PET-OMat-S (machine-learned potential) gives ZnCa (Cmcm) (+2.4% [100]/[010] shear strain) an E(ε) − E(0) of 0.847 meV per atom and a shearing stress of 0.424 GPa.